Simulation summary

At the LAK on r2SCAN geometries level, an O atom (bonded to 3 Ga; 2.95 Å from the defect) at interstitial H (charge -1; as H on metal; nearest metals Ga at 1.5 Å, Zn at 2.4 Å, Ga at 2.5 Å, Ga at 2.9 Å and Ga at 3.3 Å) in amorphous gallium zinc oxide with an atomic Ga:Zn ratio of 2:1 (remark: such values missed their lab check; a learned potential made the glass; usually not the lowest form at this charge) shows a C_Q(¹⁷O) of 3.99 MHz.
At the HSE06 on r2SCAN geometries level, an O atom (bonded to 2 In and 2 Ga; 3.22 Å from the defect) at an O vacancy (charge +2; the missing O was bonded to 2 In and 2 Ga; nearest metals Ga at 2.2 Å, Ga at 2.3 Å, In at 2.3 Å, In at 2.4 Å and Ga at 3.6 Å) in amorphous indium gallium oxide with an atomic In:Ga ratio of 3:1 (remark: such values missed their lab check; a learned potential made the glass) shows a C_Q(¹⁷O) of 3.28 MHz.
According to HSE06 on r2SCAN geometries, an O atom (bonded to 4 In; 2.86 Å from the defect) at interstitial H (charge -1; as a hydroxyl; nearest metals Zn at 2.4 Å, In at 2.6 Å, In at 2.6 Å, In at 2.7 Å and In at 2.9 Å) in amorphous indium zinc oxide with an atomic In:Zn ratio of 5:1 (remark: such values missed their lab check; a learned potential made the glass; metals trap two of the electrons, and in HSE06 such forms are almost never as stable as charge +1; includes a lasting rearrangement of the glass) has a C_Q(¹⁷O) of -2.57 MHz.
At the r2SCAN level, an O atom (bonded to 2 In, 1 Ga and 1 Zn; 3.82 Å from the defect) at interstitial H (charge +1; as a hydroxyl; nearest metals Ga at 2.4 Å, Ga at 2.6 Å, In at 2.7 Å, Ga at 2.8 Å and Ga at 3.0 Å) in amorphous In-Ga-Zn oxide (In:Ga:Zn = 2:3:1) (remark: such values missed their lab check; a learned potential made the glass; the sign means little, as η is near 1) shows a C_Q(¹⁷O) of -2.48 MHz and an electric field gradient asymmetry parameter of 0.90.
At the LAK on r2SCAN geometries level, an O atom (neighbours Ga at 1.87 Å (which has 4 O), Ga at 1.87 Å (4 O), Ga at 1.88 Å (5 O); 3.82 Å from the defect) at an O vacancy holding one H (charge +1; as H on metal; the missing O was bonded to 1 In and 2 Ga; nearest metals Ga at 2.0 Å, In at 2.1 Å, Ga at 2.2 Å, Ga at 3.1 Å and In at 3.6 Å) in amorphous In-Ga-Zn oxide (In:Ga:Zn = 1:4:1) (remark: such values missed their lab check; a learned potential made the glass) shows a C_Q(¹⁷O) of 5.80 MHz and an electric field gradient asymmetry parameter of 0.25.
According to r2SCAN, an O atom (bonded to 1 Ga and 3 Zn; to 1 Ga and 2 Zn without the defect; 3.48 Å from the defect) at interstitial H (charge +1; as a hydroxyl; nearest metals Zn at 2.4 Å, Zn at 2.5 Å, Zn at 2.6 Å, Zn at 2.6 Å and Ga at 2.8 Å) in amorphous gallium zinc oxide with an atomic Ga:Zn ratio of 1:5 (remark: such values missed their lab check; a learned potential made the glass) has a C_Q(¹⁷O) of -1.60 MHz and an electric field gradient asymmetry parameter of 0.81.
According to HSE06 on r2SCAN geometries, an O atom (bonded to 3 Ga at 1.85 to 1.92 Å) in amorphous mixed oxide of indium, gallium and zinc in the atomic proportions 1:2:1 (undefected host, quenched structure no. 7) (remark: such values missed their lab check; a learned potential made the glass) has a C_Q(¹⁷O) of 4.95 MHz.
According to HSE06 on r2SCAN geometries, an O atom (bonded to 4 In; 3.16 Å from the defect) at interstitial H (charge -1; as H on metal; nearest metals In at 1.8 Å, In at 2.0 Å, In at 2.1 Å, Ga at 3.2 Å and In at 3.5 Å) in amorphous indium gallium oxide with an atomic In:Ga ratio of 2:1 (remark: such values missed their lab check; a learned potential made the glass; usually not the lowest form at this charge) has a C_Q(¹⁷O) of 2.77 MHz.
According to HSE06 on r2SCAN geometries, an O atom (bonded to 2 In and 2 Ga at 1.93 to 2.39 Å) in amorphous indium gallium oxide with an atomic In:Ga ratio of 1:1 (undefected host, quenched structure no. 6) (remark: such values missed their lab check; a learned potential made the glass) has a C_Q(¹⁷O) of -3.00 MHz.
At the LAK on r2SCAN geometries level, an O atom (bonded to 3 Ga; 2.90 Å from the defect) at an O vacancy holding one H (charge +1; as H on metal; the missing O was bonded to 4 Ga; nearest metals Ga at 1.9 Å, Ga at 2.2 Å, Ga at 2.3 Å, Ga at 2.5 Å and Ga at 3.3 Å) in amorphous indium gallium oxide with an atomic In:Ga ratio of 1:5 (remark: such values missed their lab check; a learned potential made the glass) shows a C_Q(¹⁷O) of 5.24 MHz.
At the HSE06 on r2SCAN geometries level, an O atom (bonded to 3 In and 1 Zn; 3.56 Å from the defect) at interstitial H (charge +1; as a hydroxyl; nearest metals Zn at 2.5 Å, Zn at 2.5 Å, Zn at 2.5 Å, Zn at 2.6 Å and Zn at 2.8 Å) in amorphous In-Ga-Zn oxide (In:Ga:Zn = 5:1:6) (remark: such values missed their lab check; a learned potential made the glass; includes a lasting rearrangement of the glass) shows a C_Q(¹⁷O) of -1.86 MHz.
At the r2SCAN level, an O atom (bonded to 2 Ga and 1 Zn; 3.10 Å from the defect) at an O vacancy (charge +2; the missing O was bonded to 2 Ga and 2 Zn; nearest metals Ga at 1.8 Å, Ga at 2.0 Å, Zn at 2.1 Å, Zn at 2.6 Å and Zn at 3.4 Å) in amorphous Ga-Zn oxide (Ga:Zn = 1:1) (remark: such values missed their lab check; a learned potential made the glass) shows a C_Q(¹⁷O) of 4.64 MHz and an electric field gradient asymmetry parameter of 0.06.
At the LAK on r2SCAN geometries level, an O atom (bonded to 2 In, 1 Ga and 1 Zn; 3.65 Å from the defect) at interstitial H (charge +1; as a hydroxyl; nearest metals In at 2.5 Å, In at 2.7 Å, In at 2.8 Å, Zn at 2.9 Å and Zn at 3.1 Å) in amorphous mixed oxide of indium, gallium and zinc in the atomic proportions 2:1:3 (remark: such values missed their lab check; a learned potential made the glass) shows a C_Q(¹⁷O) of 1.28 MHz.
According to HSE06 on r2SCAN geometries, an O atom (bonded to 2 In and 1 Ga at 1.83 to 2.20 Å) in amorphous mixed oxide of indium, gallium and zinc in the atomic proportions 1:3:2 (undefected host, quenched structure no. 8) (remark: such values missed their lab check; a learned potential made the glass) has a C_Q(¹⁷O) of 3.76 MHz.
At the r2SCAN level, an O atom (bonded to 4 Zn; 3.55 Å from the defect) at an O vacancy (charge +2; the missing O was bonded to 1 In and 3 Zn; nearest metals Zn at 2.3 Å, Zn at 2.3 Å, Zn at 2.5 Å, In at 2.5 Å and Zn at 3.1 Å) in amorphous indium zinc oxide with an atomic In:Zn ratio of 1:3 (remark: such values missed their lab check; a learned potential made the glass; includes a lasting rearrangement of the glass; the sign means little, as η is near 1) shows a C_Q(¹⁷O) of 2.14 MHz and an electric field gradient asymmetry parameter of 0.99.
According to HSE06 on r2SCAN geometries, an O atom (bonded to 2 In and 2 Zn at 1.93 to 2.20 Å) in amorphous mixed oxide of indium, gallium and zinc in the atomic proportions 2:1:1 (undefected host, quenched structure no. 8) (remark: such values missed their lab check; a learned potential made the glass; the sign means little, as η is near 1) has a C_Q(¹⁷O) of -0.71 MHz.